DFT results

crystal & space group & case & method & remark & result \\
\hline
bixbyite yttrium oxide & - & hydrogen interstitial defect neighboring germanium on the yttrium site, charge +1, spin 1/2, on the Y site with 6 O at a mean 2.28 Å, about C1 symmetry, nucleus: O with 1 Ge at 1.81 Å and 3 Y at 2.33 to 2.53 Å, 1.81 Å from the atom with the most spin & hybrid DFT (HSE06) & this charge is never the stable one & isotropic ¹⁷O hyperfine coupling a -31.1 MHz; axial ¹⁷O hyperfine coupling b (A∥ = a + 2b) -11.1 MHz; quadrupole coupling eQVzz/h of ¹⁷O -5.78 MHz; field-gradient asymmetry η 0.16; net spin on the atom (in its Voronoi cell) 0.065 electrons; net s spin on the atom (in its PAW sphere) 0.004 electrons \\
m-zirconia & - & tantalum on the zirconium site neighboring chlorine on the oxygen site, charge +1, spin 1/2, on the O site with 3 Zr at a mean 2.09 Å, about C1 symmetry, nucleus: O with 2 Zr at 2.08 to 2.11 Å and 1 Ta at 2.10 Å, 2.1 Å from the atom with the most spin & hybrid DFT (HSE06) & - & isotropic ¹⁷O hyperfine coupling a 2.25 MHz; axial ¹⁷O hyperfine coupling b (A∥ = a + 2b) -4.90 MHz; quadrupole coupling eQVzz/h of ¹⁷O -2.48 MHz; field-gradient asymmetry η 0.68; net spin on the atom (in its Voronoi cell) 0.050 electrons; net p spin on the atom (in its PAW sphere) 0.011 electrons \\
baddeleyite-type hafnium oxide & - & tantalum on the hafnium site neighboring scandium on the hafnium site, charge +1, spin 1/2, about C1 symmetry, nucleus: O with 2 Hf at 2.03 to 2.11 Å and 1 Sc at 2.05 Å, 2.77 Å from the atom with the most spin & PBEsol on HSE06 geometries & - & isotropic ¹⁷O hyperfine coupling a -5.41 MHz; axial ¹⁷O hyperfine coupling b (A∥ = a + 2b) -10.6 MHz; quadrupole coupling eQVzz/h of ¹⁷O 1.01 MHz; net spin on the atom (in its Voronoi cell) 0.069 electrons \\
rutile germanium dioxide & - & ruthenium on the germanium site, charge +1, spin 3/2, about D2h symmetry, nucleus: O with 3 Ge at 1.87 to 1.92 Å, 4.41 Å from the atom with the most spin, mean of 8 alike & r²SCAN on HSE06 geometries & in a test radical the isotropic part was over 25% off the all-electron value & isotropic ¹⁷O hyperfine coupling a -0.40 MHz; axial ¹⁷O hyperfine coupling b (A∥ = a + 2b) -0.36 MHz \\
tetragonal SrTiO3 & I4/mcm & Cr on Ti's site, charge 0, spin 1, about C1 symmetry, nucleus: O with 1 Cr at 1.81 Å, 1 Ti at 2.12 Å and 2 Sr at 2.63 to 2.67 Å, 1.81 Å from the atom with the most spin & DD-PBE0 on HSE06 geometries & some of the distortion may be the host's own & isotropic ¹⁷O hyperfine coupling a 2.10 MHz; axial ¹⁷O hyperfine coupling b (A∥ = a + 2b) -6.77 MHz; net spin on the atom (in its Voronoi cell) -0.002 electrons \\
HfZrO4 & Pc & Ga on Hf's site next to a vacancy of O, polar orthorhombic phase, Hf and Zr in alternate (001) planes, charge +2, spin 1/2, on the O site with 2 Hf and 1 Zr at a mean 2.11 Å, about C1 symmetry, nucleus: O with 1 Ga at 2.01 Å, 1 Zr at 2.32 Å and 1 Hf at 2.41 Å, with the most spin & DD-PBE0 on HSE06 geometries & - & isotropic ¹⁷O hyperfine coupling a -49.1 MHz; axial ¹⁷O hyperfine coupling b (A∥ = a + 2b) -126 MHz; quadrupole coupling eQVzz/h of ¹⁷O -13.2 MHz; net spin on the atom (in its Voronoi cell) 0.843 electrons \\
Si2N2O & Cmc21 & P on Si's site next to P on Si's site, charge -1, spin 1/2, about C1 symmetry, nucleus: O with 2 Si at 1.62 Å, 3.16 Å from the atom with the most spin & r²SCAN on HSE06 geometries & this charge is never the stable one; in a test radical the isotropic part was over 25% off the all-electron value & isotropic ¹⁷O hyperfine coupling a -17.5 MHz; axial ¹⁷O hyperfine coupling b (A∥ = a + 2b) -3.85 MHz \\
β-Ga2O3 & C2/m & Ge on Ga's site next to Mg on Ga's site, charge +1, spin 1/2, on the Ga site with 4 O at a mean 1.84 Å and the Ga site with 6 O at a mean 2.00 Å, about C1 symmetry, nucleus: O with 3 Ga at 1.91 to 2.04 Å, 2.34 Å from the atom with the most spin & PBEsol on HSE06 geometries & - & isotropic ¹⁷O hyperfine coupling a -41.3 MHz; axial ¹⁷O hyperfine coupling b (A∥ = a + 2b) -52.7 MHz; quadrupole coupling eQVzz/h of ¹⁷O -0.93 MHz; net spin on the atom (in its Voronoi cell) 0.336 electrons \\
hexagonal lanthanum oxide & P-3m1, #164 & silicon on the lanthanum site neighboring fluorine on the oxygen site, charge +1, spin 1/2, on the O site with 6 La at a mean 2.73 Å, about C1 symmetry, nucleus: O with 4 La at 2.32 to 2.43 Å, 4.57 Å from the atom with the most spin & r²SCAN on HSE06 geometries & this charge is never the stable one; the cell is far too small for this state; in a test radical the isotropic part was over 25% off the all-electron value & isotropic ¹⁷O hyperfine coupling a -4.65 MHz; axial ¹⁷O hyperfine coupling b (A∥ = a + 2b) -4.26 MHz \\
zincite (zinc oxide) & - & lithium on the zinc site neighboring copper on the zinc site, charge -1, spin 1/2, about Cs symmetry, nucleus: O with 1 Cu at 1.86 Å, 2 Zn at 1.94 Å and 1 Li at 2.03 Å, 1.86 Å from the atom with the most spin & hybrid DFT (HSE06) & - & isotropic ¹⁷O hyperfine coupling a -33.4 MHz; axial ¹⁷O hyperfine coupling b (A∥ = a + 2b) -19.8 MHz; quadrupole coupling eQVzz/h of ¹⁷O 3.46 MHz; field-gradient asymmetry η 0.69; net spin on the atom (in its Voronoi cell) 0.114 electrons; net s spin on the atom (in its PAW sphere) 0.005 electrons \\
alpha-quartz silica & P3₂21, #154 & copper interstitial defect neighboring hafnium on the silicon site, charge +2, spin 1/2, about C1 symmetry, nucleus: O with 1 Si at 1.67 Å, 1 Cu at 1.89 Å and 1 Hf at 2.02 Å, 1.89 Å from the atom with the most spin & DD-PBE0 on HSE06 geometries & - & isotropic ¹⁷O hyperfine coupling a -30.0 MHz; axial ¹⁷O hyperfine coupling b (A∥ = a + 2b) -9.21 MHz; quadrupole coupling eQVzz/h of ¹⁷O 4.21 MHz; net spin on the atom (in its Voronoi cell) 0.045 electrons \\
HfSiO4 & I41/amd & Si on Hf's site next to a vacancy of O, charge -1, spin 1/2, about C1 symmetry, nucleus: O with 2 Si at 1.67 to 1.76 Å and 1 Hf at 2.23 Å, 1.76 Å from the atom with the most spin & hybrid DFT (HSE06) & - & isotropic ¹⁷O hyperfine coupling a -13.8 MHz; axial ¹⁷O hyperfine coupling b (A∥ = a + 2b) -4.99 MHz; quadrupole coupling eQVzz/h of ¹⁷O 4.42 MHz; field-gradient asymmetry η 0.52; net spin on the atom (in its Voronoi cell) 0.026 electrons; net s spin on the atom (in its PAW sphere) 0.002 electrons \\
magnesium oxide & Fm-3m, #225 & sodium on the magnesium site neighboring boron on the magnesium site, charge +1, spin 1/2, about C1 symmetry, nucleus: O with 5 Mg at 2.02 to 2.06 Å, 3.14 Å from the atom with the most spin & PBEsol on HSE06 geometries & - & isotropic ¹⁷O hyperfine coupling a -2.56 MHz; axial ¹⁷O hyperfine coupling b (A∥ = a + 2b) -8.33 MHz; quadrupole coupling eQVzz/h of ¹⁷O 0.77 MHz; net spin on the atom (in its Voronoi cell) 0.054 electrons \\
IGZO & P2/m, #10 & nitrogen interstitial defect, Ga and Zn ordered in rows, charge 0, spin 1/2, about Cs symmetry, nucleus: O with 1 N at 1.34 Å and 2 In at 2.15 Å, 1.34 Å from the atom with the most spin & hybrid DFT (HSE06) & - & isotropic ¹⁷O hyperfine coupling a -17.5 MHz; axial ¹⁷O hyperfine coupling b (A∥ = a + 2b) -34.6 MHz; net spin on the atom (in its Voronoi cell) 0.185 electrons; net s spin on the atom (in its PAW sphere) 0.003 electrons; net p spin on the atom (in its PAW sphere) 0.147 electrons \\
sapphire (alumina) & - & zirconium on the aluminum site neighboring yttrium on the aluminum site, charge -1, spin 1, about C1 symmetry, nucleus: O with 2 Al at 1.73 to 1.81 Å, 1 Y at 2.10 Å and 1 Zr at 2.14 Å, 2.14 Å from the atom with the most spin & r²SCAN on HSE06 geometries & in a test radical the isotropic part was over 25% off the all-electron value & isotropic ¹⁷O hyperfine coupling a -0.34 MHz; axial ¹⁷O hyperfine coupling b (A∥ = a + 2b) 1.53 MHz \\
zircon (ZrSiO₄) & - & vacant oxygen site neighboring lanthanum on the zirconium site, charge +2, spin 1/2, about C1 symmetry, nucleus: O with 1 Si at 1.65 Å and 2 Zr at 2.19 to 2.29 Å, 2.29 Å from the atom with the most spin & DD-PBE0 on HSE06 geometries & the defect's images may have set the spin's place & isotropic ¹⁷O hyperfine coupling a -50.0 MHz; axial ¹⁷O hyperfine coupling b (A∥ = a + 2b) -51.3 MHz; quadrupole coupling eQVzz/h of ¹⁷O 3.77 MHz; net spin on the atom (in its Voronoi cell) 0.306 electrons \\
ZB indium phosphide & - & sulfur on the phosphorus site neighboring oxygen on the phosphorus site, charge +1, spin 1/2, about Cs symmetry, nucleus: O with 4 In at 2.30 to 2.31 Å, part of the defect, 2.31 Å from the atom with the most spin & r²SCAN on HSE06 geometries & this charge is never the stable one; in a test radical the isotropic part was over 25% off the all-electron value & isotropic ¹⁷O hyperfine coupling a -306 MHz; axial ¹⁷O hyperfine coupling b (A∥ = a + 2b) -1.44 MHz \\
c-indium oxide & - & bismuth on the indium site, charge +1, spin 1/2, on the In site with 6 O at a mean 2.19 Å, about C2 symmetry, nucleus: O with 1 Bi at 2.17 Å and 3 In at 2.21 to 2.26 Å, 2.17 Å from the atom with the most spin, mean of 2 alike & hybrid DFT (HSE06) & - & isotropic ¹⁷O hyperfine coupling a -64.2 MHz; axial ¹⁷O hyperfine coupling b (A∥ = a + 2b) -23.1 MHz; quadrupole coupling eQVzz/h of ¹⁷O -2.91 MHz; field-gradient asymmetry η 0.63; net spin on the atom (in its Voronoi cell) 0.135 electrons; net s spin on the atom (in its PAW sphere) 0.008 electrons \\